First-principles data

crystal; symmetry; case; theory; remark; result
Ga2S2Te; R-3m; biaxially strained by -3% in the (0001) plane; HSE06+D3(BJ); -; electronic DOS in a window of about ±0.2 eV centered on the Fermi energy 0.180 states/eV per atom
TaNbI6Br2; C2; -; r2SCAN+D3(BJ); -; atomic volume 35 Å³/atom
Ga7AlTe8; P3m1; -; rVV10; without LO-TO splitting; ω_max(Γ) 367 cm-1
BaCaRuGaO6; F-43m; -; r2SCAN meta-GGA; not the ground state; m_e* 1.16 mₑ
BaCuSn2; Cmcm; -; vdW-DF-cx; -; atomic volume 27 Å³/atom
Mg3CdZn2Te6; Cm; -; DSH; -; calculated energy band gap 2.8 eV
CdMg2S2Se; R3m; -; DFT (PBEsol); -; "elastic tensor component C13 38.90 GPa; elastic tensor component C33 87.29 GPa; elastic tensor component C44 14.34 GPa; Poisson's ratio (Hill) 0.364; longitudinal acoustic velocity (polycrystalline average) 4.726 km/s; isotropic aggregate V_S 2.188 km/s"
Zr3NiO; Cmcm; biaxially strained by -3% in the (001) plane; r2SCAN meta-GGA; -; "electronic DOS in a window of about ±0.2 eV centered on the Fermi energy 0.607 states/eV per atom; elastic strain energy 30.59 meV atom⁻¹; mean biaxial stress (tension positive) -10.44 GPa"
YbHOSe; P2_1/m; -; r2SCAN meta-GGA; -; atomic volume 16 Å³/atom
C4O2Se4; P2_1/c; (010) plane strained biaxially by +1.5%, remaining dimensions unchanged; EV93; -; calculated direct band gap 2.816 eV
RbMgNaTe2; I-4m2; -; PET-MAD-S 1.6 (machine-learned potential); -; atomic volume 35 Å³/atom
CsCl-type HfRu; -; -; r2SCAN meta-GGA; without LO-TO splitting; ω_max(Γ) 171 cm-1
IrYF6; R-3; -; DFT (PBEsol); -; formation energy -2.7 eV atom⁻¹
FrNa2LiCu2P2; C2/m; at 1 GPa; DFT (PBEsol); -; "unit-cell edge length a 9.150 Å; b 5.302 Å; c lattice constant 7.728 Å; ρ_calc 4.383 g/cm3; avg. NN distance r_NN 2.607 Å; min. P–1NN distance 2.215 Å"
CaIrFeP2; I-4m2; -; DFT (PBEsol); -; incompressibility 137 GPa
Sc2Cu9Ga; P4/mmm; -; r2SCAN meta-GGA; -; "electronic DOS in a window of about ±0.4 eV centered on the Fermi energy 0.498 states/eV per atom; G_H 44.80 GPa; E_Hill 119.9 GPa; elastic tensor component C11 181.8 GPa; elastic tensor component C12 75.17 GPa; elastic tensor component C13 114.1 GPa"
Ag2O3 (disilver trioxide); Fdd2; -; r2SCAN meta-GGA; doubtful; orientationally averaged effective hole mass (harmonic average) 2.956 mₑ
C2Cl4N3Bi; Cmcm; -; HISS; -; calculated energy band gap 0.0 eV
NbWCo3; Cc; -; r2SCAN meta-GGA; -; electronic DOS in a window of about ±0.2 eV centered on the Fermi energy 0.749 states/eV per atom
C2H12B2N2; P2_1/c; -; DFT-LDA; doubtful; m_e* 1.28 mₑ
LiZn2GaO4; I-42m; -; r2SCAN meta-GGA; -; orientationally averaged effective hole mass (harmonic average) 0.870 mₑ
BaIn; P-1; -; DFT (PBEsol); -; "unit-cell edge length a 6.518 Å; b 6.626 Å; c lattice constant 7.074 Å; ρ_calc 5.797 g/cm3; avg. NN distance r_NN 3.288 Å; smallest separation between any indium atom and another atom 3.097 Å"
In4BiAs2Sb; C222; chemically ordered, P-4m2; r2SCAN meta-GGA; -; atomic volume 33 Å³/atom
CrNi3; Pmmm; +1% biaxial strain in the (001) plane; DFT-LDA; -; atomic volume 10 Å³/atom